Calculated properties

r2SCAN+rVV10 run on U2SeS3 (space group R-3m) finished: U–S nearest-neighbor distance = 2.69 Å, U–Se nearest-neighbor distance = 2.85 Å